According to DFT-LDA, polar orthorhombic (Pca21) ZrO2 ((001) film at +2% biaxial strain, uniform polarization reversal with oxygen crossing the cation planes, through Pbcm) (remark: the same calculation in r2SCAN+rVV10 missed its lab check; real films switch at far lower fields) has an intrinsic Ec from the steepest slope of the path (forward) of 13.5 MV/cm and an intrinsic coercive field from the maximum slope of the switching path, backward of 13.5 MV/cm.
At the PBEsol + dilute-defect thermodynamics level, Al₃Cu₂ (P3̄m1) (Cu-rich by 0.2 at.%) (remark: the same calculation in r2SCAN missed its lab check on diffusion in compounds) shows an Ea,eff for V_Al-mediated diffusion along [001] at 300 °C (formation + migration) of 1.17 eV and a c-axis effective activation energy for diffusion mediated by Al interstitials at 300 °C, E_f + Em of 1.94 eV.
At the r²SCAN level, migration of the P interstitial in Ru (P6₃/mmc) (top of the minimum-energy path for diffusion along [001], 3 Ru in the first coordination shell of P) (remark: rough, from a coarse k-mesh) shows a relaxation volume ΔV_rel of 18.9 Å3.
According to LAK, Sn₃NiSr (I4mm) (geometry optimized at the r²SCAN level) has an average Fermi velocity of 7.45 ×10⁵ m/s.
According to scalar-relativistic r2SCAN, an isolated Na⁰–Sn⁰ atom pair (stationary Sn atom bombarded by Na at the stated lab energy, classical treatment, repulsive wall only, lowest state found) (remark: not checked against measurements) has a nuclear contribution to the stopping cross section at 119 eV of 117 eV Å², a nuclear contribution to the stopping cross section at 358 eV of 212 eV Å², a nuclear contribution to the stopping cross section at 1194 eV of 344 eV Å² and a nuclear contribution to the stopping cross section at 3581 eV of 489 eV Å².
At the HSE06 ΔSCF on r2SCAN geometries level, an O atom (of a hydroxyl; neighbours Ga at 2.00 Å (which has 5 O), In at 2.17 Å (6 O); H at 0.987 Å; 0.99 Å from the defect) at interstitial H (charge -1; as a hydroxyl; nearest metals Ga at 2.4 Å, In at 2.5 Å, In at 2.8 Å, In at 3.2 Å and Zn at 3.3 Å) in a-InGaZnO₄ model prepared by cooling at 3 K/ps (remark: a learned potential made the glass; it may ionize in a larger cell; metals trap two of the electrons, and in HSE06 such forms are almost never as stable as charge +1; includes a lasting rearrangement of the glass; without the cell's charged background, about 0.2 eV higher per unit of positive charge) shows an EB(O 1s) − ⟨EB(O 1s, defect-free film)⟩ of 0.74 eV.
At the ωB97X-D3(BJ) level, gaseous SiCl2(SMe2)⁺ (doublet, cation of: dichloro(dimethyl sulfide)silicon) shows a Hirshfeld charge q(Si) of 0.38 e, a Hirshfeld partial charge on each chlorine atom of 0.00 e, a Hirshfeld charge on the dimethyl sulfide ligand of 0.62 e, a Hirshfeld spin density on Si of 0.66, a Hirshfeld ρs per Cl atom of 0.11 and a Hirshfeld spin population on the dimethyl sulfide ligand of 0.12.
At the r2SCAN-D4/SMD//B3LYP-D4 level, the hydrolytic cleavage of the Si-O bond in aqueous Si(CH₃)₂F-OSiH₃ (a cluster representing a low-k OSG dielectric) (associative mechanism, in pure water, 3 extra water molecules treated explicitly) (remark: this method missed its lab check; a lower path may exist) shows a free energy of activation ΔG_act (25 °C, max. rise from reactants or any prior minimum) of 94.6 kJ mol⁻¹ and a log10 of the Eyring rate constant per bond (s⁻¹) in pure water at 25 °C of -3.8.
According to LAK on r2SCAN geometries, a Ga atom (bonded to 4 O; to 5 O without the defect; 3.67 Å from the defect) at interstitial H (charge +1; as a hydroxyl; nearest metals In at 2.5 Å, In at 2.8 Å, In at 2.9 Å, In at 3.1 Å and In at 3.1 Å) in amorphous multicomponent oxide with In, Ga and Zn cations in a mole ratio of 3:1:1 (remark: such values missed their lab check; a learned potential made the glass) has a C_Q (e²qQ/h) of ⁷¹Ga of 15.7 MHz.
At the PBE0-D3(BJ)//ωB97X-D3(BJ) level, dissociative electron attachment to gas-phase ReO₂F₂ yielding ReO₂F⁻ + F (remark: not checked against measurements) shows a 0 K thermochemical limit for the reaction of 2.08 eV.
According to RPA@PBEsol//r2SCAN+rVV10, NH3 adsorbed on chlorinated monoclinic HfO2(-111), with 2.3 terminal Cl and 6.9 bridging Cl per nm² (coverage 0.76 per nm², intact) (remark: not checked against measurements) has an adsorption energy (negative if bound) of -0.63 eV.
At the PBEsol on r2SCAN+rVV10 geometries level, a free-standing (100) film of 6 cation layers cut from polar orthorhombic (Pca21) ZrO2 (polar axis c, 1×2 cell, bare, doped with 1 Al for Zr and 1 interstitial H per 51 Å² cell, dopants in the second cation layer) (remark: the same calculation in r2SCAN+rVV10 missed its lab check; the doped film is only metastable; the doped film is only metastable with the dopants in the middle) shows a solute segregation energy E_segr from the film's mid-thickness (negative for favourable segregation) of -0.336 eV per Al.
At the HSE06-D3//r2SCAN+rVV10 level, ZnCl₂ on clean β-Ga₂O₃(010) (non-dissociative adsorption, θ = 0.73 nm⁻²) (remark: not checked against measurements; the surface is metastable, as it has a lower form; at best metastable, as a reacted form is lower in r2SCAN+rVV10) shows an adsorption energy (negative if bound) of -3.08 eV.
At the RPBE on r2SCAN geometries level, Si dissolved in W (Im3̄m) (remark: the same calculation in r2SCAN missed its lab check on differences between solutes) shows an activation energy for vacancy-mediated diffusion at equilibrium, referenced to the most stable site of 4.69 eV.
At the HSE level, a missing Ge atom in zinc-blende Si₀.₅Ge₀.₅ (an ordered alloy, charge -2, spin 1, about D2d symmetry, nucleus: Ge with 4 Si at 2.40 to 2.41 Å, 6.26 Å from the atom with the most spin, mean of 8 alike) (remark: a lower, rearranged state exists; the state is in doubt; the isotropic part lacks core polarization) shows an isotropic ⁷³Ge hyperfine constant of -0.87 MHz and a b(⁷³Ge) (hyperfine tensor with A∥ = a + 2b) of -0.18 MHz.
At the HSE level, Y on Ge's site in diamond-cubic Ge (Fd-3m) (charge +1, Y relaxed off the site) (remark: from a small supercell, whose images affect the defect strongly) shows an Y–Ge distance for the 2 nearest Ge atoms among the neighbors of Y and of its initial site of 2.72 angstrom and an interatomic distance between Y and the 3rd through 4th nearest of the germanium atoms neighboring it or its unrelaxed position of 2.87 angstrom.
At the r2SCAN+rVV10 level, MoO2Br2 adsorbed on Si(100) (2×1) reconstructed surface with every dimer atom capped by one H (in-plane cell area 1.18 nm²) shows an adsorption-induced dipole moment per cell, positive if its positive end points away from the surface of -0.02 e Å, a zero-point correction to the adsorption energy, ΔE_ZPE of 0.01 eV and a harmonic-limit adsorption entropy at 250 °C, 1 bar of -173 J/(mol K).
At the r2SCAN + T-matrix and Boltzmann transport level, O replacing P in zinc-blende BP (F4̄3m) (charge state -1, off-center O, free-carrier scattering neglected, defect concentration 1×10²⁰ cm⁻³, 300 K, RTA) (remark: this method missed its lab check on dopants that give free carriers) shows a phonon frequency at 50% cumulative lattice thermal conductivity of 3.0 THz and a phonon mean free path at 50% cumulative thermal conductivity of 720 nm.
At the harmonic transition-state theory on r2SCAN+rVV10//rev-vdW-DF2 level, the reaction HCOO* → CO2* + H* on Ir(111) precovered with 13.6 F per nm² (1.03 nm² cell) (remark: the same calculation in rev-vdW-DF2 missed its lab check on clean surfaces' barriers; the barrier may be too high, as the path starts above the reactants' lowest state; the saddle is mainly another motion than the bond's breaking) shows a decadic logarithm of the forward rate coefficient in s⁻¹ at 200 °C of -9.9, a decadic logarithm of the forward rate coefficient in s⁻¹ at 300 °C of -5.6, a decadic logarithm of the forward rate coefficient in s⁻¹ at 400 °C of -2.6 and a log10 kb (s⁻¹ per site, unit coverages) at 300 °C of -5.1.
According to B2GP-PLYP-D3(BJ)//ωB97X-D3(BJ), the gas-phase dissociative electron attachment e⁻ + ZrMeF2 → ZrF2 + CH3⁻ (remark: not checked against measurements; a ground state's spin is unsure) has a 0 K thermochemical limit for the reaction of 3.24 eV.
At the ωB97M-V//ωB97X-D3(BJ) level, gas-phase elimination of atomic hydrogen from C₂F₅CH₂OH⁺ yielding CF₃CF₂CHOH⁺ (parent molecule: 2,2,3,3,3-pentafluoro-1-propanol) (remark: not checked against measurements) shows a ΔE of dissociation at 0 K of 1.29 eV.
At the r2SCAN + Landauer transport level, the asymmetric 21.8° grain boundary (1 -5 3)/(1 -17 5) (Σ21) in bcc Mo (remark: this method missed its lab check) shows an areal resistance of 0.845 fΩ m², an electron reflection coefficient R (mean), (1 5̄ 3) side incidence of 49.9 %, an electron reflection coefficient R (mean), (1 1̄7 5) side incidence of 51.4 % and a Landauer G/A of 0.5994 ×10¹⁵ S/m².
At the r2SCAN+rVV10//rev-vdW-DF2 level, the reaction Hf(N(CH3)2)2* → Hf(CH3NCH2)(N(CH3)2)* + H* on Hf/N-terminated HfN(100) (remark: this method puts whole depositions too far uphill; the program warned about an electronic state) shows a reaction energy with each species adsorbed separately of -0.16 eV.
At the r2SCAN+rVV10 level, the reaction 1/2 O2(g) → O(surface) on initially clean TiN(100) after adsorption of 22.4 O atoms per nm² (0.71 nm² slab cell) (remark: not checked against measurements; a rebuilt layer, which a real surface needn't reach; the slab may be too thin) shows an integral reaction energy at this coverage, averaged from zero coverage of -3.02 eV and a mean reaction energy between 16.8 nm⁻² and this coverage of -2.22 eV.